DFT results

compound, case, method, remark, result
the gas-phase reaction TiCl(OH)3 → Ti(OH)3 + Cl, -, r²SCAN-D4//PBE0-D3(BJ), -, bond dissociation energy at 298 K (as an enthalpy) 437.1 kJ mol⁻¹
gas-phase reaction Mg(acac)2(OMe2) → Mg(acac)2 + Me2O, acac: acetylacetonato, ωB97M-V//PBE0-D3(BJ), not checked against measurements, bond dissociation energy at 298 K (as an enthalpy) 45.2 kJ mol⁻¹; Gibbs energy change on reaction at 298 K and 1 bar 2 kJ mol⁻¹; Gibbs energy change on reaction at 500 K and 1 bar -29 kJ mol⁻¹; Gibbs energy change on reaction at 700 K and 1 bar -60 kJ mol⁻¹
gas-phase reaction Si(OMe)3(hfac) → Si(OMe)3 + hfac, hfac: hexafluoroacetylacetonato, CCSD(T)//PBE0-D3(BJ), not checked against measurements, bond dissociation energy at 298 K (as an enthalpy) 470.6 kJ mol⁻¹
gas-phase reaction MgCpEt → MgCp + Et, -, CCSD(T)//PBE0-D3(BJ), not checked against measurements, bond dissociation energy at 298 K (as an enthalpy) 241.4 kJ mol⁻¹
gas-phase reaction Hf(OMe)3(OiPr) → Hf(OMe)3 + OiPr, -, ωB97M(2)//PBE0-D3(BJ), not checked against measurements, bond dissociation energy at 298 K (as an enthalpy) 495.4 kJ mol⁻¹
gas-phase reaction TeH(OEt) → TeH + OEt, -, ωB97M(2)//PBE0-D3(BJ), not checked against measurements; spin-orbit coupling is treated only roughly, bond dissociation energy at 298 K (as an enthalpy) 207.2 kJ mol⁻¹
gas-phase reaction AsH2(NH2) → AsH2 + NH2, -, ωB97M-V//PBE0-D3(BJ), not checked against measurements, bond dissociation energy at 298 K (as an enthalpy) 267.2 kJ mol⁻¹; Gibbs energy change on reaction at 298 K and 1 bar 223 kJ mol⁻¹; Gibbs energy change on reaction at 500 K and 1 bar 193 kJ mol⁻¹; Gibbs energy change on reaction at 700 K and 1 bar 164 kJ mol⁻¹
gas-phase reaction GaI → Ga + I, -, PBE0-D3(BJ), not checked against measurements; spin-orbit coupling is treated only roughly, "bond dissociation energy at 298 K (as an enthalpy) 332.7 kJ mol⁻¹; ΔS(298 K, 1 bar) for the reaction 90 J/(mol K)"
gas-phase reaction SeH(SiMe3) → SeH + SiMe3, -, r²SCAN-D4//PBE0-D3(BJ), -, bond dissociation energy at 298 K (as an enthalpy) 332.2 kJ mol⁻¹
gas-phase reaction GaMe3(OMe2) → GaMe3 + Me2O, -, ωB97M(2)//PBE0-D3(BJ), this method missed its lab check, bond dissociation energy at 298 K (as an enthalpy) 54.1 kJ mol⁻¹
gas-phase reaction ReCp(CO)2(py) → ReCp(CO)(py) + CO, py: pyridine, r²SCAN-D4//PBE0-D3(BJ), not checked against measurements; a ground state's spin is unsure, bond dissociation energy at 298 K (as an enthalpy) 299.6 kJ mol⁻¹
gas-phase reaction Hf(OMe)4(NCMe) → Hf(OMe)4 + MeCN, NCMe: acetonitrile, ωB97M(2)//PBE0-D3(BJ), not checked against measurements, bond dissociation energy at 298 K (as an enthalpy) 27.8 kJ mol⁻¹
gas-phase reaction Pd(PMe3)2 → Pd(PMe3) + PMe3, -, ωB97M(2)//PBE0-D3(BJ), not checked against measurements, bond dissociation energy at 298 K (as an enthalpy) 167.8 kJ mol⁻¹
the gas-phase reaction TiF3Cl → TiF3 + Cl, -, CCSD(T)//PBE0-D3(BJ), -, bond dissociation energy at 298 K (as an enthalpy) 387.9 kJ mol⁻¹
the gas-phase reaction Se(iPr)2 → Se(iPr) + iPr, -, r²SCAN-D4//PBE0-D3(BJ), -, bond dissociation energy at 298 K (as an enthalpy) 239.9 kJ mol⁻¹
the gas-phase reaction MoO2(NEtMe)2 → MoO2(NEtMe) + NEtMe, -, PBE0-D3(BJ), not checked against measurements, "bond dissociation energy at 298 K (as an enthalpy) 316.7 kJ mol⁻¹; ΔS(298 K, 1 bar) for the reaction 202 J/(mol K)"
gas-phase reaction Ti(NMe2)4(OMe2) → Ti(NMe2)4 + Me2O, -, PBE0-D3(BJ), not checked against measurements; a ligand is only loosely held, "bond dissociation energy at 298 K (as an enthalpy) 13.6 kJ mol⁻¹; ΔS(298 K, 1 bar) for the reaction 142 J/(mol K)"
gas-phase reaction InMe2(NEt2) → InMe2 + NEt2, -, CCSD(T)//PBE0-D3(BJ), not checked against measurements, bond dissociation energy at 298 K (as an enthalpy) 269.4 kJ mol⁻¹
the gas-phase reaction LaCl2(NMe2) → LaCl2 + NMe2, -, ωB97M(2)//PBE0-D3(BJ), not checked against measurements, bond dissociation energy at 298 K (as an enthalpy) 367.7 kJ mol⁻¹
gas-phase reaction GaCl2(NEt2) → GaCl2 + NEt2, -, ωB97M-V//PBE0-D3(BJ), not checked against measurements, bond dissociation energy at 298 K (as an enthalpy) 302.8 kJ mol⁻¹; Gibbs energy change on reaction at 298 K and 1 bar 247 kJ mol⁻¹; Gibbs energy change on reaction at 500 K and 1 bar 207 kJ mol⁻¹; Gibbs energy change on reaction at 700 K and 1 bar 167 kJ mol⁻¹
gas-phase reaction Hf(NMe2)4(CO) → Hf(NMe2)4 + CO, -, r²SCAN-D4//PBE0-D3(BJ), not checked against measurements, bond dissociation energy at 298 K (as an enthalpy) 27.5 kJ mol⁻¹
gas-phase reaction Si(nBu)(NMe2)3 → Si(NMe2)3 + nBu, -, CCSD(T)//PBE0-D3(BJ), -, bond dissociation energy at 298 K (as an enthalpy) 373.8 kJ mol⁻¹
gas-phase reaction InCl2I → InClI + Cl, -, PBE0-D3(BJ), not checked against measurements, "bond dissociation energy at 298 K (as an enthalpy) 348.1 kJ mol⁻¹; ΔS(298 K, 1 bar) for the reaction 139 J/(mol K)"
the gas-phase reaction Si(NH2)3(NMe2) → Si(NH2)2(NMe2) + NH2, -, r²SCAN-D4//PBE0-D3(BJ), not checked against measurements, bond dissociation energy at 298 K (as an enthalpy) 439.3 kJ mol⁻¹
gas-phase reaction SnI2 → SnI + I, -, r²SCAN-D4//PBE0-D3(BJ), spin-orbit coupling is treated only roughly, bond dissociation energy at 298 K (as an enthalpy) 255.4 kJ mol⁻¹
gas-phase reaction Ti(NHEt)(NMe2)3 → Ti(NMe2)3 + NHEt, -, ωB97M-V//PBE0-D3(BJ), "not checked against measurements; unsure, as CCSD(T) disagrees", bond dissociation energy at 298 K (as an enthalpy) 338.1 kJ mol⁻¹; Gibbs energy change on reaction at 298 K and 1 bar 285 kJ mol⁻¹; Gibbs energy change on reaction at 500 K and 1 bar 247 kJ mol⁻¹; Gibbs energy change on reaction at 700 K and 1 bar 209 kJ mol⁻¹
the gas-phase reaction Ni(PF3)3 → Ni(PF3)2 + PF3, -, CCSD(T)//PBE0-D3(BJ), -, bond dissociation energy at 298 K (as an enthalpy) 153.6 kJ mol⁻¹
gas-phase reaction Ru(cod)(CO)3 → Ru(CO)3 + cod, "cod: 1,5-cyclooctadiene", r²SCAN-D4//PBE0-D3(BJ), not checked against measurements, bond dissociation energy at 298 K (as an enthalpy) 243.9 kJ mol⁻¹
the gas-phase reaction GaH2(NMe2) → GaH2 + NMe2, -, r²SCAN-D4//PBE0-D3(BJ), not checked against measurements, bond dissociation energy at 298 K (as an enthalpy) 316.9 kJ mol⁻¹
gas-phase reaction LaCl2(NiPr2) → LaCl2 + NiPr2, -, PBE0-D3(BJ), not checked against measurements, "bond dissociation energy at 298 K (as an enthalpy) 360.8 kJ mol⁻¹; ΔS(298 K, 1 bar) for the reaction 183 J/(mol K)"
gas-phase reaction InMe2(tBu) → InMe2 + tBu, -, ωB97M(2)//PBE0-D3(BJ), not checked against measurements, bond dissociation energy at 298 K (as an enthalpy) 222.1 kJ mol⁻¹
the gas-phase reaction BMe2(NSi2H6) → BMe2 + NSi2H6, NSi2H6: disilylamido, PBE0-D3(BJ), not checked against measurements, "bond dissociation energy at 298 K (as an enthalpy) 546.1 kJ mol⁻¹; ΔS(298 K, 1 bar) for the reaction 210 J/(mol K)"